DFT results

formula, space group, method, result, expt.
arsenic triselenide, "C2/m, monoclinic", r2SCAN+D4, crystallographic density D_x 5.22 g/cm3; energy above the convex hull of competing phases 28 meV per atom, As2Se3 (amorphous): density = 4.6 g/cm³
Ga2HfO5, "P21/c, monoclinic", DFT (r2SCAN), crystallographic density D_x 7.97 g/cm3; energy above the convex hull of competing phases 61 meV per atom; cohesive energy E_c 5.95 eV per atom, -
zinc molybdate, "P2/c, monoclinic", DFT (r2SCAN), crystallographic density D_x 5.72 g/cm3; energy above the convex hull of competing phases -26 meV per atom; cohesive energy E_c 5.06 eV per atom, ZnMoO4 (P-1): density = 4.34 g/cm³
BiB4N4, R-3m, vdW-DF3-opt2, crystallographic density D_x 4.03 g/cm3; energy above the convex hull of competing phases 73 meV per atom; DOS at E_F 0.05 per eV per atom, -
Ca3NbO5, "P63/mmc, hexagonal", DFT (r2SCAN), crystallographic density D_x 3.79 g/cm3; energy above the convex hull of competing phases 296 meV per atom; cohesive energy E_c 5.86 eV per atom; DOS at E_F 0.37 per eV per atom, -
Ca2PbSnTeSe3, "Cm, monoclinic", r2SCAN+rVV10, crystallographic density D_x 5.54 g/cm3; energy above the convex hull of competing phases 111 meV per atom; cohesive energy E_c 4.00 eV per atom, -
MoNSeO7, "P21, monoclinic", r2SCAN+rVV10, crystallographic density D_x 3.78 g/cm3; energy above the convex hull of competing phases 51 meV per atom; cohesive energy E_c 4.43 eV per atom, -
FeCo4Pt2Ga, "Amm2, orthorhombic", DFT (r2SCAN), crystallographic density D_x 12.36 g/cm3; energy above the convex hull of competing phases 117 meV per atom; cohesive energy E_c 4.89 eV per atom; DOS at E_F 0.79 per eV per atom, -